Computed values

chd adsorbed on Rh(111) precovered with 1.3 hfac per nm², 1.57 nm² cell, chd: 1,3-cyclohexadiene, hfac: hexafluoroacetylacetonate by optB88-vdW//rev-vdW-DF2 (remark: the same calculation in rev-vdW-DF2 missed its lab check on clean surfaces; the clean surface's cell may differ in width) => change in adsorption energy from the clean surface (positive if weaker) -0.30 eV
AlH(CH3)2 adsorbed on Al-terminated RuAl(100) precovered with 1.9 dmbd per nm², 1.61 nm² cell, dmbd: 2,3-dimethylbutadiene by optB88-vdW//rev-vdW-DF2 (remark: the same calculation in rev-vdW-DF2 missed its lab check on clean surfaces; the clean surface's cell may differ in width) => change in adsorption energy from the clean surface (positive if weaker) 0.18 eV